DFT results

formula  method  remark  Schottky barrier height for electrons [eV]  Schottky barrier height for holes [eV]
silicon(110) with a Pd2Ga overlayer  r2SCAN with HSE06 band edges  this method failed its lab check  0.62  0.50